Langmuir–Hinshelwood step HCl* + O* → OH* + Cl* on Ni/Si-terminated NiSi(111) / rev-vdW-DF2 / Cl-H separation at the saddle point for the dissociating bond 1.43 Å / H–O distance in the transition state, forming bond 1.38 Å / imaginary frequency of the transition state (magnitude, rigid slab) 145 cm-1 / net atomic Bader charges summed over the adsorbate in the transition state -1.59 e / zero-point energy contribution to the forward activation barrier -0.01 eV
the reaction HCl* + O* → OH* + Cl* on Mo/Si-terminated tetragonal MoSi2(110) / rev-vdW-DF2 (remark: the saddle has no imaginary mode on a rigid slab) / Cl-H separation at the saddle point for the dissociating bond 1.34 Å / H–O distance in the transition state, forming bond 1.79 Å / net atomic Bader charges summed over the adsorbate in the transition state -1.42 e / zero-point energy contribution to the forward activation barrier 0.00 eV